Simulation summary

At the rev-vdW-DF2 level, CoNiGe₂(010) in Pmc2₁ (11.9 Å thick) shows a workfunction of 4.64 eV. According to DFT (PBE), the (001) surface of MnP-type NiSi in Pnma (5.5 Å film) has a workfunction of 4.26 eV. In experiments on NiSi (Pnma), the work function is 4.84 eV.